Simulation summary

crystal & space group & system & theory & remark & ¹³⁹La Fermi contact hyperfine coupling [MHz] & anisotropic ¹³⁹La hyperfine coupling constant b (A∥ = a + 2b) [MHz] \\
\hline
hexagonal lanthanum oxide & P$\bar{3}$m1, #164 & Hf–vacancy complex (Hf$_{\mathrm{La}}$–v$_{\mathrm{La}}$), charge -3, spin 1/2, about C1 symmetry, nucleus: La with 7 O at 2.32 to 2.76 Å, 6.77 Å from the atom with the most spin & hybrid DFT (HSE06) & not fully relaxed; probably depends on the cell's size; the isotropic part lacks core polarization & 21.8 & -0.37 \\